Computed values

Q: What does HSE06+D3(BJ) give for Hf2PtSe4Te2 in Cm?
A: The theoretical bandgap is 0.7 eV.

Task: estimate the HSE06 hybrid DFT result for MnP-type PdSi in Pnma (-3% biaxial strain in (001), no Poisson relaxation).
Answer: wavenumber of the lowest-lying optical phonon at the Brillouin zone centre (negative if imaginary) 107.0 cm⁻¹

Q: What does r2SCAN meta-GGA give for Ir9NbTi2 in P-3m1?
A: The bulk modulus B is 328 GPa.

Q: What does r2SCAN meta-GGA give for Cs3TaO2S2 in Imm2 (at 1.5 GPa)?
A: The V/N is 31 Å3/atom.

Q: What does r2SCAN meta-GGA give for SrCuGaN in P4/nmm?
A: The formation energy from the elements is -0.5 eV per atom.

Q: What does DD-RSH-CAM give for ZnGaAsS in R3m (+2.25% biaxial strain in the (0001) plane, other dimensions held)?
A: The theoretical bandgap is 1.8 eV.

Q: What does r2SCAN+D3(BJ)+SOC give for AgAu2Ga2Sc in P-3m1?
A: The V/N is 17 Å3/atom.

Q: What does TPSS give for Ti2CAs in R3m?
A: The theoretical bandgap is 0.0 eV.

Q: What does DFT-LDA give for Al2GeRu2 in P-3m1?
A: The theoretical bandgap is 0.0 eV.

Task: estimate the r2SCAN+D4 result for Ga2S2Se in Cm.
Answer: formation energy from the elements -0.8 eV per atom

Task: estimate the DFT (PBEsol) result for C4Ru2TiW in Pmm2.
Answer: bulk modulus B 347 GPa

Q: What does vdW-DF3-opt2 give for AlIn2P3 in P-3m1?
A: The density of electronic states g(E) within roughly 0.2 eV on either side of the Fermi level is 0.499 states/eV per atom.

Q: What does BEEF-vdW give for Li3Sn in Fm-3m (at 3 GPa)?
A: The wavenumber of the lowest-lying optical phonon at the Brillouin zone centre (negative if imaginary) is 262.8 cm⁻¹.

Q: What does BEEF-vdW give for CdSe4Sn3 in P4/mmm?
A: The formation energy from the elements is -0.5 eV per atom.

Task: estimate the rSCAN result for Cl4Rb2Zn in I4/mmm.
Answer: electron effective mass m* 0.53 m_0

Q: What does WC give for AuLu2Zn in Pm (lattice fixed to that of Y2AuZn)?
A: The density of electronic states g(E) within roughly 0.2 eV on either side of the Fermi level is 0.703 states/eV per atom and the mean magnitude of the group velocity on the Fermi surface is 3.504 10⁵ m/s.